First-principles data

Within LAK on r²SCAN geometries, an In atom (neighbours O at 2.12, 2.13, 2.13, 2.16 and 2.23 Å; nearest metal Ga at 3.11 Å; 5.22 Å from the defect) at an O vacancy (charge +1; the missing O was bonded to 1 In, 1 Ga and 1 Zn; nearest metals In at 2.0 Å, Zn at 2.0 Å, Ga at 2.6 Å, Ga at 3.2 Å and In at 3.8 Å) in InGaZnO4 (amorphous, quench rate = 3 K/ps) (remark: not checked against measurements; a learned potential made the glass; it may ionize in a larger cell; the isotropic part lacks core polarization; this form is never the stable one in HSE06) is found to have an isotropic ¹¹⁵In hyperfine coupling of 83.0 MHz, a principal ¹¹⁵In hyperfine value (smallest in size) of 82.0 MHz, a principal ¹¹⁵In hyperfine value (middle in size) of 82.0 MHz and a principal ¹¹⁵In hyperfine value (largest in size) of 84.0 MHz.
Within DFT-PBEsol, Cr_{i} in elemental silicon (net charge: +1, number of unpaired electrons: 5) is found to have a distance from Cr to Si (the 4 nearest Si) of 2.46 Å, a stretching force constant between Cr and Si (the 4 nearest Si) of 4.7 eV/Å², a distance from Cr to Si (the 5th to 10th nearest Si) of 2.72 Å and a stretching force constant between Cr and Si (the 5th to 10th nearest Si) of 1.3 eV/Å².
The reaction O-H* + benzaldehyde → O-(benzaldehyde·H)* on a-SiO2 with a surface OH coverage of 4.1 per nm² (surface cell area 1.45 nm², p = 10 Pa) was studied in transition-state theory on optB88-vdW//r²SCAN+rVV10 (remark: r2SCAN+rVV10 missed its lab check on sticking probabilities; one patch of a glass that a learned potential made; the slab has a lower form), where its Arrhenius activation energy of the reaction from the adsorbed state (250 °C) equals 1.38 eV, its log10 of the rate constant of the reaction from the adsorbed state in s⁻¹ (250 °C) equals -0.4, its log10 of the reverse rate constant in s⁻¹ (250 °C) equals 6.1 and its log10 of the forward rate per site in s⁻¹, ignoring the reverse reaction (250 °C) equals -1.0.
The reaction O-H* + Ti(OiPr)4 → O-Ti(OiPr)3* + iPrOH (first ligand exchange) on monoclinic HfO2(-111) with hydroxyl coverages of 2.3 OH/nm² (terminal) and 2.3 OH/nm² (bridging) (surface cell area 1.31 nm²) was studied in HSE06-D3(BJ)//r²SCAN+rVV10 (remark: r2SCAN+rVV10 missed its lab check on barriers; includes a rearrangement after desorption), where its overall barrier (largest rise from any state to a later one, desorption included) equals 0.76 eV.